Computed values

Formula	Symmetry	System	Method	Remark	Substitution energy E_sub [eV]
Au-Ag compound Au4Ag	#139	Mg-on-Ag substitution (Mg_Ag), substitution level 1/5	HSE06	doubtful	-1.26
Ga7BAs4Sb4	Amm2	In substituting for Ga (site 3 of 5), 1 in 14	LDA	doubtful: it includes the strain energy of another functional's geometry	0.33
chalcopyrite AgInS2	I-42d	Ir substituting for In, 1 in 8	r²SCAN+rVV10	doubtful: it includes the strain energy of another functional's geometry	3.38
kyanite (Al2SiO5)	P-1	Li substituting for Si (site 2 of 2), 1 in 8	HSE06	-	10.23
NiSnSb	R-3m	Pb substituting for Sb, 1 in 8	SOGGA	doubtful	0.41
Ag3AsO4	P-43n	Ta substituting for As, 1 in 4	HSE06	-	-4.33
Rh-Pt compound RhPt4	#166	Ir-on-Pt substitution (Ir_Pt) (next to 12 Pt), substitution level 1/28	r2SCAN	-	0.31
magnesium gold nitride Mg3AuN	#221	Cl-on-N substitution (Cl_N), substitution level 1/8	SevenNet-0 (machine-learned potential)	-	0.79
Ca2MgAl3	R-3m	Sn substituting for Al, 1 in 24	TM	doubtful: it includes the strain energy of another functional's geometry	-0.68
ordered Mg1.5Zn1.5La	#160	Ga-on-Zn substitution (Ga_Zn) (site 1 of 3), substitution level 1/12	HSE06	-	-0.36
La-Ni-Cu compound LaNi3Cu2	#191	Mn-on-Cu substitution (Mn_Cu), substitution level 1/12	HSE06	doubtful	-0.31
scandium rhodium germanide ScRhGe	#62	Ti-on-Sc substitution (Ti_Sc), substitution level 1/8	PET-OMat-S (machine-learned potential)	-	0.73
Hf-Co-Al compound Hf2CoAl8	#65	Pb-on-Al substitution (Pb_Al) (site 1 of 3), substitution level 1/24	SOGGA	doubtful: it includes the strain energy of another functional's geometry	1.74
SrGe2P2	#166	S-on-P substitution (S_P), substitution level 1/14	MS0	doubtful: it includes the strain energy of another functional's geometry	-0.26
chalcopyrite zinc silicon diarsenide	-	Bi-on-As substitution (Bi_As), substitution level 1/16	PBEsol	-	1.22
calcium wolframate	#15	Zr-on-Ca substitution (Zr_Ca), substitution level 1/4	SOGGA	doubtful	1.42
V3B2	P4/mbm	In substituting for V (6-fold site), 1 in 18	PET-OMat-S (machine-learned potential)	-	4.74
Y2H2ClI3	#156	Se-on-Cl substitution (Se_Cl), substitution level 1/4	r²SCAN+D3(BJ)-ATM	-	2.98
ordered CdS0.25Se0.75	#31	As-on-Se substitution (As_Se) (site 1 of 2), substitution level 1/12	r²SCAN+D3(BJ)	doubtful: it includes the strain energy of another functional's geometry	2.42
PbZrO3	Imma	Au substituting for Pb, 1 in 8	HSE06	doubtful: it includes the strain energy of another functional's geometry	4.67
Ba-Ga-Sn compound Ba2GaSn6	#225	Si-on-Ga substitution (Si_Ga), substitution level 1/4	HSE06	-	1.04
hafnium nickel silicide HfNi2Si2	#139	Pb-on-Hf substitution (Pb_Hf), substitution level 1/5	PBEsol	-	4.33
ZrPt3TeSe7	#156	Br-on-Se substitution (Br_Se) (site 7 of 7), substitution level 1/21	r²SCAN+D3(BJ)	-	0.53
Hf-Fe-Pt compound Hf4FePt	#124	Ni-on-Fe substitution (Ni_Fe), substitution level 1/4	r2SCAN	-	-0.82